{"formula": "Ni8Ge3Si", "sg": "Imm2", "case": "at 12 GPa", "xc": "PBEsol", "density of states within about 0.4 eV of the Fermi level [states/eV per atom]": 0.499}
{"formula": "Co₂Cu", "sg": "P3̄m1", "xc": "PW91", "density of states within about 0.4 eV of the Fermi level [states/eV per atom]": 0.891, "spin polarisation near the Fermi level [%]": -52.25, "largest spin moment on one atom [μB]": 1.637}
{"formula": "HfZr3Cu2", "sg": "P2/m", "case": "+4.5% shear strain between [001] and [010]", "xc": "r2SCAN", "density of states within about 0.4 eV of the Fermi level [states/eV per atom]": 0.617}
{"formula": "Y3Ni13B2", "sg": "P6/mmm", "case": "at 1.5 GPa", "xc": "PBEsol", "density of states within about 0.4 eV of the Fermi level [states/eV per atom]": 0.768, "spin polarisation near the Fermi level [%]": -11.06, "largest spin moment on one atom [μB]": 0.187}
{"formula": "B₄CrMo", "sg": "P6/mmm", "xc": "WC", "density of states within about 0.4 eV of the Fermi level [states/eV per atom]": 0.470, "largest spin moment on one atom [μB]": 1.882}
{"formula": "HfS₈Sn₃", "sg": "Cmmm", "case": "at a pressure of 1.5 GPa", "xc": "r2SCAN", "density of states within about 0.4 eV of the Fermi level [states/eV per atom]": 0.334}
{"formula": "Mg₄N₄V", "sg": "P4̄3m", "case": "spin polarization neglected", "xc": "PBEsol", "remark": "doubtful", "density of states within about 0.4 eV of the Fermi level [states/eV per atom]": 0.418}
{"formula": "GeIr₂Ni₆Si₃", "sg": "Pm", "xc": "PBEsol", "remark": "doubtful: the average over energy may be far from the value at the Fermi level itself, and can even change the other way", "density of states within about 0.4 eV of the Fermi level [states/eV per atom]": 0.437}
{"formula": "C₅Mo₆", "sg": "C2/m", "case": "(001) plane strained biaxially by -0.8%", "xc": "PBE", "density of states within about 0.4 eV of the Fermi level [states/eV per atom]": 0.600, "energy relative to the unstrained cell [meV/atom]": 1.565, "mean in-plane stress, positive in tension [GPa]": -2.663}
{"formula": "InGe2TaTe8", "sg": "Cm", "case": "-0.75% uniaxial strain along [010]", "xc": "optB88-vdW", "density of states within about 0.4 eV of the Fermi level [states/eV per atom]": 0.345}
{"formula": "Cr₂O₆Rb", "sg": "Fd3̄m", "xc": "PW91", "density of states within about 0.4 eV of the Fermi level [states/eV per atom]": 0.457}
{"formula": "MoNb₂ReS₈", "sg": "Pmm2", "case": "+1.6% [100] uniaxial strain", "xc": "PBE+D3(BJ)", "density of states within about 0.4 eV of the Fermi level [states/eV per atom]": 0.244, "energy relative to the unstrained cell [meV/atom]": 2.561, "uniaxial stress, positive in tension [GPa]": 3.036}
{"formula": "CMo₄N₃Ti₈", "sg": "P3̄m1", "xc": "r2SCAN", "density of states within about 0.4 eV of the Fermi level [states/eV per atom]": 0.835}
{"formula": "NbSe₄V", "sg": "P2₁/c", "case": "ferromagnetic order", "xc": "r2SCAN", "density of states within about 0.4 eV of the Fermi level [states/eV per atom]": 0.401, "spin polarisation near the Fermi level [%]": 60.79, "largest spin moment on one atom [μB]": 1.653}
{"formula": "PtTi", "sg": "P4/mmm", "xc": "TPSS", "density of states within about 0.4 eV of the Fermi level [states/eV per atom]": 1.119}
{"formula": "Mo₃Se₈Ta", "sg": "P6̄m2", "case": "(0001) plane strained biaxially by +1.6%", "xc": "PBE", "remark": "doubtful", "density of states within about 0.4 eV of the Fermi level [states/eV per atom]": 0.196}
{"formula": "ReS₄Se₄W₃", "sg": "P3m1", "case": "+2% biaxial strain in (0001), no Poisson relaxation", "xc": "GFN1-xTB (tight binding)", "density of states within about 0.4 eV of the Fermi level [states/eV per atom]": 0.225}
{"formula": "CNNbTi", "sg": "Cm", "case": "(001) plane strained biaxially by +0.75%", "xc": "PBE", "density of states within about 0.4 eV of the Fermi level [states/eV per atom]": 0.350}
{"formula": "Ag2CuSn", "sg": "Pm", "case": "+1.6% uniaxial strain along [010], other dimensions held", "xc": "PBEsol", "density of states within about 0.4 eV of the Fermi level [states/eV per atom]": 0.265}
{"formula": "Hg₆Se₇Sn₂Te", "sg": "Pm", "xc": "PBEsol", "density of states within about 0.4 eV of the Fermi level [states/eV per atom]": 0.264}
{"formula": "C₂ScTa", "sg": "Imma", "xc": "PBEsol", "density of states within about 0.4 eV of the Fermi level [states/eV per atom]": 0.174, "shear modulus (Hill average) [GPa]": 189.9, "Young's modulus (Hill average) [GPa]": 456.1, "energy relative to the R-3m order [meV/atom]": 21.02}
{"formula": "C₈SiTi₇", "sg": "P3m1", "xc": "optB88-vdW", "density of states within about 0.4 eV of the Fermi level [states/eV per atom]": 0.487}
{"formula": "V2Nb3Ta2C7", "sg": "R3m", "case": "-2% uniaxial strain along [0001]", "xc": "r2SCAN", "density of states within about 0.4 eV of the Fermi level [states/eV per atom]": 0.399, "energy relative to the unstrained cell [meV/atom]": 5.620, "uniaxial stress, positive in tension [GPa]": -8.736}
{"formula": "Mo₃ReS₈", "sg": "Imm2", "xc": "LDA", "density of states within about 0.4 eV of the Fermi level [states/eV per atom]": 0.241}